Calculated properties

Crystal & Symmetry & System & Functional & V/N [A^3/atom] \\
\hline
GeSi$_{2}$O$_{6}$ & C222 & at 12 GPa & SevenNet-0 (machine-learned potential) & 13.5 \\
TiHfGe$_{2}$O$_{8}$ & C222 & - & MACE-MPA-0 (machine-learned potential) & 12.0 \\
Ca$_{2}$GeCrO$_{5}$ & Cm & - & PBE+U & 14.0 \\
ordered PbSe$_{0.875}$Te$_{0.125}$ & C2/m & (100) in-plane biaxial strain of +2% & r2SCAN & 30.7 \\